[PET-OMat-S (machine-learned potential)] BaSrAgBi (#216), (110) facet, d_slab = 5.7 Å: surface energy = 0.39 J/m2
[r2SCAN+SOC] ScPtIn2 (#139), (100) facet, d_slab = 9.0 Å (remark: doubtful: it includes the strain energy of another functional's geometry): surface energy = 0.95 J/m2